Calculated properties

When Y₃Sc₂GaN₆ (space group #156) (+0.8% (112̄0) biaxial strain) is calculated with MACE-MPA-0 (machine-learned potential), the strain energy per atom is 1.871 meV atom⁻¹ and the direction-averaged in-plane stress σ_ip (positive for tension) is 2.834 GPa.
When WMoSe₄ (space group #164) (+4.5% (0001) biaxial strain) is calculated with PET-OMAD-S+D3(BJ) (machine-learned potential), the strain energy per atom is 53.57 meV atom⁻¹ and the direction-averaged in-plane stress σ_ip (positive for tension) is 9.493 GPa.
We ran PBEsol on NbVO₅ (space group #8) (-2.4% (001) biaxial strain) and found that its strain energy per atom is 15.92 meV atom⁻¹ and its direction-averaged in-plane stress σ_ip (positive for tension) is -7.739 GPa.
We ran GFN1-xTB (tight binding) on Ga4PAs3 (space group R3m) (-0.5% biaxial strain in the (0001) plane) and found that its strain energy per atom is 0.477 meV atom⁻¹ and its direction-averaged in-plane stress σ_ip (positive for tension) is -0.654 GPa.
We ran EAM (force field) on Au₃Ag₅ (space group #6) (+2% strain along [100], no Poisson relaxation) and found that its strain energy per atom is 2.823 meV atom⁻¹ and its applied uniaxial stress (σ > 0 for tension) is 2.561 GPa.
When BaCaSb₄O₁₂ (space group #162) (+1.6% (0001) biaxial strain) is calculated with MACE-MPA-0+D3(BJ) (machine-learned potential), the strain energy per atom is 6.692 meV atom⁻¹ and the direction-averaged in-plane stress σ_ip (positive for tension) is 4.499 GPa.
We ran PBEsol on ScAlN2 (space group C2/m) (+3% biaxial strain in the (001) plane, other dimensions held) and found that its strain energy per atom is 28.20 meV atom⁻¹ and its direction-averaged in-plane stress σ_ip (positive for tension) is 14.47 GPa.
We ran SCAN on hcp Al (-2.4% (0001) biaxial strain) (remark: doubtful) and found that its strain energy per atom is 7.859 meV atom⁻¹.